amorphous HfO2 with 6.7 OH per nm², reaction [C7H5O2]* + Hf(NMe2)4 → NMe2* + [C7H5O2]Hf(NMe2)3* (Hf(NMe2)4 = tetrakis(dimethylamido)hafnium) at a full inhibitor layer of benzoic acid (bound by PhCOOH + OH* → C7H5O2* + H2O; 5.0 per nm²), 1.19 nm² cell, gas at 10 Pa by transition-state theory on optB88-vdW//r2SCAN+rVV10 (remark: not checked against measurements; from a constrained structure, not a true saddle; one patch of a glass that a learned potential made; with estimated vibrations) => lg(k/s⁻¹) for the reaction starting from the adsorbed state, 250 °C -58.6